Simulation summary

PBE+D3(BJ) predicts that NbSeTe (space group P63mc) has a N(E) within ~0.2 eV of EF of 0.998 states/eV per atom. WC predicts that a (11-20) slab of TaAl (space group P-6m2) (t_film = 8.8 Å) has a N(E) within ~0.2 eV of EF of 0.747 states/eV per atom. DFT (PBEsol) predicts that the (010) surface of Co4HfZrSi4 (space group C2/m) (3.7 Å film) has a N(E) within ~0.2 eV of EF of 0.912 states/eV per atom. DFT (PBEsol) gives the (11-20) surface of millerite (NiS) (space group R3m) (4.7 Å film) a N(E) within ~0.2 eV of EF of 0.726 states/eV per atom. DFT (PBEsol) predicts that a (001) slab of PtPdGeSi (space group P21/m) (t_film = 6.1 Å) (remark: doubtful) has a N(E) within ~0.2 eV of EF of 0.453 states/eV per atom. DFT (PBE) predicts that the (110) surface of monoclinic Nb6C5 (space group C2/m) (9.0 Å film) has a N(E) within ~0.2 eV of EF of 0.495 states/eV per atom. r2SCAN meta-GGA predicts that Si9C (space group R3m) has a N(E) within ~0.2 eV of EF of 0.037 states/eV per atom. DFT (PBE) gives a (10-10) slab of Fe2P-type Pd2Si (t_film = 22.6 Å) a N(E) within ~0.2 eV of EF of 0.225 states/eV per atom. DFT (PBEsol) predicts that a (010) slab of Ag2CuSn (space group P21/m) (t_film = 4.5 Å) (remark: doubtful: the k-mesh, or the interpolation on it, may be too coarse) has a N(E) within ~0.2 eV of EF of 0.446 states/eV per atom. optB86b-vdW predicts that a two-dimensional (2D) nanosheet of NbSTe (space group R3m) (4-layer-thick film) has a N(E) within ~0.2 eV of EF of 1.013 states/eV per atom. r2SCAN meta-GGA gives a (001) slab of fcc Cu (t_film = 10.7 Å) (remark: doubtful) a N(E) within ~0.2 eV of EF of 0.318 states/eV per atom. DFT (PBEsol) predicts that a (001) slab of ordered Zr0.2Ti0.8N (space group Immm) (t_film = 15.1 Å) has a N(E) within ~0.2 eV of EF of 0.434 states/eV per atom. DFT (PBEsol) gives a (101) slab of CsMn2P2 (space group I4/mmm) (t_film = 11.1 Å) a N(E) within ~0.2 eV of EF of 0.587 states/eV per atom, an electron spin polarization in an energy window around EF of -48.88 % and a largest local magnetic moment (spin contribution) of 2.984 μB. DFT-LDA predicts that ordered Zr0.5Ti0.5N (space group P-6m2) has a N(E) within ~0.2 eV of EF of 0.289 states/eV per atom. PBE+D2 gives MoCrC2 (space group P-3m1) a N(E) within ~0.2 eV of EF of 0.449 states/eV per atom and an average electron speed at the Fermi level of 2.928 10⁵ m/s. DFT-LDA predicts that a (110) slab of CoCuAl (space group F-43m) (t_film = 3.9 Å) has a N(E) within ~0.2 eV of EF of 0.984 states/eV per atom, an electron spin polarization in an energy window around EF of -46.40 % and a largest local magnetic moment (spin contribution) of 0.585 μB.